DFT results

Crystal	Case	Method	Number of vacant N sites left	Number of vacant Si sites left	Number of atoms left out of place (interstitial, shifted or on another element's site)	Number of atoms that took a like atom's site	Final distance of the struck atom from its site [Å]
Si₃N₄	silicon recoil atom, β-Si₃N₄ structure, PKA coordinated by 4 N, 182-atom supercell, 0 K, recoil away from a bonded neighbor ~3° off that bond axis, 68° from the direction to a bonded atom, 87° from the c axis, impact parameter 1.4 Å with the N atom 4.8 Å ahead, single trajectory at a PKA energy of 39.1 eV	r2SCAN molecular dynamics	0.00	1	3	0.00	5.8